Simulation summary

Within r2SCAN+rVV10, Sc4GeTe3 (Pm-3m) is found to have a bulk modulus of 74 GPa. Within r2SCAN, NbIrZn (P-62m) is found to have a bulk modulus of 220 GPa.